With r2SCAN, we obtain for a Ga atom (bonded to 4 O; 3.95 Å from the defect) at an O vacancy holding two H (charge +2; as one H on metal and a hydroxyl; the missing O was bonded to 2 In and 1 Zn; nearest metals In at 2.1 Å, In at 2.1 Å, Zn at 2.6 Å, Zn at 3.6 Å and Zn at 3.6 Å) in reduced-density amorphous InGaZnO₄ (ρ = 5.53 g cm⁻³) (remark: such values missed their lab check; a learned potential made the glass) a quadrupole interaction constant C_Q of the ⁷¹Ga nucleus of -24.5 MHz and a quadrupolar asymmetry parameter ηQ of 0.51.

With LAK on r2SCAN geometries, we obtain for a Ga atom (bonded to 5 O at 1.86 to 2.06 Å) in non-crystalline Ga₂O₃ (quenched sample no. 2, free of defects) (remark: such values missed their lab check; a learned potential made the glass) a quadrupole interaction constant C_Q of the ⁷¹Ga nucleus of 7.0 MHz.

Calculations on a Ga atom (bonded to 5 O; 2.86 Å from the defect) at interstitial H (charge -1; as H on metal; nearest metals Zn at 1.6 Å, Ga at 2.2 Å, Zn at 2.7 Å, Ga at 2.9 Å and In at 3.0 Å) in In-Ga-Zn oxide (amorphous, 1:3:2 metal atomic ratio) with HSE06 on r2SCAN geometries (remark: such values missed their lab check; a learned potential made the glass; usually not the lowest form at this charge) yield a quadrupole interaction constant C_Q of the ⁷¹Ga nucleus of -12.4 MHz.

Calculations on a Ga atom (bonded to 5 O at 1.83 to 2.06 Å) in a-GaZnO (Ga:Zn = 2:1) (quenched sample no. 1, free of defects) with r2SCAN (remark: such values missed their lab check; a learned potential made the glass) yield a quadrupole interaction constant C_Q of the ⁷¹Ga nucleus of -11.0 MHz and a quadrupolar asymmetry parameter ηQ of 0.50.